| compound | space group | case | functional | remark | result |
|---|---|---|---|---|---|
| GeSc2Se2Te2(100) surface | No. 44 | thickness t = 5.7 Å | PBE | - | mean nearest-neighbour distance 2.632 Å; slab thickness between the outermost nuclei 4.106 Å; shortest nearest-neighbor distance 2.536 Å |
| Ga3As2PO12 | No. 5 | - | r²SCAN | doubtful: two programs disagree under PBEsol | mean nearest-neighbour distance 1.665 Å; average distance between As and its 4 nearest neighbours 1.683 Å |
| BiSbSTe2 | Pm | (010) surface, 14.7 Å film | PBEsol | - | mean nearest-neighbour distance 2.732 Å; slab thickness between the outermost nuclei 12.97 Å; shortest nearest-neighbor distance 2.437 Å |
| MnP-type NiSi(100) surface | - | thickness t = 5.1 Å | PBEsol | - | mean nearest-neighbour distance 2.259 Å; slab thickness between the outermost nuclei 4.103 Å; shortest nearest-neighbor distance 2.244 Å |
| MoHfN2(11-20) surface | No. 187 | thickness t = 5.9 Å | PBEsol | - | mean nearest-neighbour distance 2.075 Å; slab thickness between the outermost nuclei 4.521 Å; shortest nearest-neighbor distance 1.999 Å |
| orthorhombic NiTiSi(001) surface | No. 62 | thickness t = 3.5 Å | PBEsol | - | mean nearest-neighbour distance 2.317 Å; slab thickness between the outermost nuclei 2.115 Å; shortest nearest-neighbor distance 2.201 Å |
| Al2Ni(001) surface | No. 71 | thickness t = 12.0 Å | PBE | - | mean nearest-neighbour distance 2.563 Å; slab thickness between the outermost nuclei 10.76 Å; shortest nearest-neighbor distance 2.544 Å |
| φ-AgIn2 | I4/mcm | (101) surface, 8.9 Å film | PBE | - | mean nearest-neighbour distance 2.915 Å; slab thickness between the outermost nuclei 7.578 Å; shortest nearest-neighbor distance 2.854 Å |
| α-Hf(10-10) surface | - | thickness t = 13.7 Å | PBEsol | - | mean nearest-neighbour distance 3.063 Å; slab thickness between the outermost nuclei 11.67 Å; shortest nearest-neighbor distance 3.047 Å |
| TiLiO2(100) surface | No. 141 | thickness t = 4.1 Å | PBE | - | mean nearest-neighbour distance 1.955 Å; slab thickness between the outermost nuclei 2.435 Å; shortest nearest-neighbor distance 1.873 Å |
| WSeTe | Pm | sheet, 2 layers | r²SCAN+D3(BJ) | - | mean nearest-neighbour distance 2.593 Å; vertical distance between the top and bottom atoms 10.61 Å; average layer-to-layer distance 6.904 Å |
| zincblende InN(110) surface | - | thickness t = 10.6 Å | r²SCAN | - | mean nearest-neighbour distance 2.125 Å; slab thickness between the outermost nuclei 8.927 Å; shortest nearest-neighbor distance 2.064 Å |
| Rh2Ru5(100) surface | No. 12 | thickness t = 8.8 Å | r²SCAN | - | mean nearest-neighbour distance 2.568 Å; slab thickness between the outermost nuclei 7.906 Å; shortest nearest-neighbor distance 2.506 Å |
| ZrHf2S5Te | No. 8 | two-dimensional crystal, 1 layer thick | PBE+D3(BJ) | - | mean nearest-neighbour distance 2.570 Å; vertical distance between the top and bottom atoms 3.420 Å; a-axis lattice constant 3.667 Å; lattice parameter b 19.06 Å |
| LaB6 | Pm-3m | (110) surface, 11.7 Å film | r²SCAN | - | mean nearest-neighbour distance 1.866 Å; slab thickness between the outermost nuclei 10.52 Å; shortest nearest-neighbor distance 1.662 Å |
| SnTaS4 | No. 10 | two-dimensional crystal, 2-layer stack | PBE+D3(BJ) | - | mean nearest-neighbour distance 2.485 Å; vertical distance between the top and bottom atoms 8.582 Å; average layer-to-layer distance 5.670 Å |